Task: estimate the hybrid DFT (HSE06) result for substitutional chlorine on the sulfur site (ClS) (site 1 of 3) in a sheet of S₃SeTaW (1 out of 18) (remark: doubtful).
Answer: WF 5.7 eV

Task: estimate the hybrid DFT (HSE06) result for a neutral missing aluminum atom (VAl) (site 1 of 3) in Al₃GaIn₂P₆ (Pm, monoclinic) (24-atom simulation cell, with respect to the elemental phases) (remark: doubtful: it includes the strain energy of another functional's geometry).
Answer: E_form 5.6 eV

Task: estimate the r2SCAN+D3(BJ) result for a neutral Se vacancy (site 2 of 5) in Ta2Sn3Se10 (P-1) (30-atom cell) (remark: doubtful: the average over energy may be far from the value at the Fermi level itself, and can even change the other way).
Answer: near-Fermi-level density of states (DOS, window half-width ≈ 0.4 eV) 0.204 states/eV per atom

Task: estimate the DFT (r2SCAN) result for VCo2Ga3 (P4/mmm).
Answer: lowest zone-center optical phonon frequency (negative if imaginary) 119.3 cm⁻¹

Measurements on undoped O2Zr (tetragonal, P42/nmc) find a band gap of 5.8 eV.
Q: What does hybrid DFT (HSE06) give for substitutional tin on the zirconium site (SnZr) in t-O₂Zr (1 out of 16)?
A: The computed widest DOS gap near the Fermi level EF is 5.736 eV and the computed HOMO-LUMO energy gap ΔEHL is 5.736 eV.

Q: What does rev-vdW-DF2 give for a (100) film of V4Rh5 (about 8 Å thick ({110} on the underlying cubic axes))?
A: The near-Fermi-level density of states (DOS, window half-width ≈ 0.2 eV) is 1.281 states/eV per atom.

Q: What does r2SCAN+D3(BJ)-ATM+SOC give for substitutional magnesium on the silver site (MgAg) in AgLa₄Zn₃ (P4/mmm, tetragonal) (1 out of 4) (remark: doubtful: it includes the strain energy of another functional's geometry)?
A: The ΔE_sub is 0.3 eV.

Task: estimate the DFT (PBEsol) result for AgAu₅Sb (P4/mmm, tetragonal).
Answer: average volume per atom 19 Å^3/atom

Task: estimate the DFT (PBEsol) result for a neutral missing titanium atom (VTi) (site 1 of 2) in O₈SiTi₃ (P2/m, monoclinic) (48-atom host supercell) (remark: doubtful: the moment doesn't fit the electron count, so bands are partly filled on this k-mesh).
Answer: net magnetic moment of the simulation cell (spin only) 2.407 μB and largest single-site spin moment (m_max) 0.532 μB

Q: What does r2SCAN+SOC give for a neutral Si-on-Mo antisite (6-fold site) in Mo10Si5P (C2) (32-atom cell, from the pure elements)?
A: The E_form is 0.8 eV.

Task: estimate the DFT (r2SCAN) result for a sheet of CoS2O6F2 (P-3) (1 layer).
Answer: E_vac − E_VBM 6.4 eV

Q: What does DFT (LDA) give for Na substituting for V in alpha-V2O5 (Pmmn) (1 in 8) (remark: doubtful: it includes the strain energy of another functional's geometry)?
A: The ΔE_sub is 8.9 eV.